First-principles data

Ba<sub>2</sub>AgAs (Fm-3m, No. 225) | DFT (PBEsol) (remark: without LO-TO splitting) | ω<sub>max</sub>(Γ): 101 1/cm
La<sub>2</sub>Cu<sub>2</sub>Sn (Cmmm, No. 65) | DFT (PBEsol) (remark: without LO-TO splitting) | ω<sub>max</sub>(Γ): 166 1/cm
NaAsF<sub>6</sub> (R-3, No. 148) | DFT (PBEsol) (remark: without LO-TO splitting) | ω<sub>max</sub>(Γ): 669 1/cm
Mg<sub>6</sub>InSn (P-6m2, No. 187) | MACE-MPA-0 (machine-learned potential) (remark: without LO-TO splitting) | ω<sub>max</sub>(Γ): 213 1/cm
La<sub>2</sub>AgIn<sub>3</sub> (P3m1, No. 156) | DFT (r2SCAN) (remark: without LO-TO splitting) | ω<sub>max</sub>(Γ): 153 1/cm
Al2PAs (P3m1), -1.2% biaxial strain in the (0001) plane | DFT (PBEsol) (remark: without LO-TO splitting) | ω<sub>max</sub>(Γ): 423 1/cm
Ca<sub>4</sub>CoCuAg<sub>2</sub>N<sub>2</sub> (I4/mmm, No. 139), on the lattice of Sr4CoCuAg2N2 | DFT (PBEsol) (remark: without LO-TO splitting) | ω<sub>max</sub>(Γ): 757 1/cm
TaRhNiMn (I-4m2, No. 119) | DFT (PBEsol) (remark: not the ground state; without LO-TO splitting) | ω<sub>max</sub>(Γ): 239 1/cm